Zn4Mg4Ba3 in I-42m; r2SCAN; density of electronic states g(E) within roughly 0.4 eV on either side of the Fermi level 0.785 states/eV per atom
VMnCoSi in F-43m, Ti substituting for V, 1 in 8; r2SCAN (remark: doubtful); density of electronic states g(E) within roughly 0.4 eV on either side of the Fermi level 0.471 states/eV per atom; spin polarization near the Fermi level 93.12 %; net spin magnetisation per cell 7.001 Bohr magnetons; highest spin magnetic moment among all atomic sites 1.111 Bohr magnetons